Calculated properties

## AlN(10-10), with one F on each top Al and one H on each top N, surface Al atom (bonded to 3 N, and to Cl of the adsorbate; 1.5 Å below the adsorbate-free surface's top heavy atom) beside reacted BCl3 (split into BCl2F (with F from the slab, with no bond to the surface) and Cl (on Al)), coverage 1.08 per nm²
r2SCAN ΔSCF on r2SCAN+rVV10 geometries results
remark: its lab check passed, but had no case like this; other products may be lower
Al 2p3/2 binding energy shift relative to the substrate peak: 0.31 eV
initial-state component of the Al 2p3/2 binding energy shift with respect to the substrate line: 0.11 eV
core-hole screening contribution to the Al 2p3/2 BE shift relative to the substrate signal: 0.20 eV